Al2O3 (aluminum oxide), O primary knock-on atom (PKA), corundum lattice, primary knock-on atom with 4 bonds to Al, 190-atom simulation cell at 0 K, initial velocity along [-0.77 -0.23 1 0.05], 53° off the direction of a bond partner, impact parameter 0.6 Å for the O atom 2.5 Å ahead, one run at a recoil energy of 24.8 eV; r2SCAN molecular dynamics; number of Al lattice sites left unoccupied 0.00; number of O lattice sites left unoccupied 1; final count of defect atoms (interstitials + shifted atoms + antisites) 2; number of replacement atoms (excluding antisites) 1; final distance of the primary recoil atom from its original lattice site 2.4 Å